Within HSE06, oxygen vacancy containing two hydrogen atoms, low-density amorphous InGaZnO4, 4.75 g/cc (remark: a learned potential made the glass; not checked against measurements; the RPA puts such levels lower in energy) is found to have a standard deviation over sites of the transition level (+2/0) of 0.25 eV and a standard deviation over sites of the transition level (+2/0, after any downhill hop at each charge) of 0.20 eV.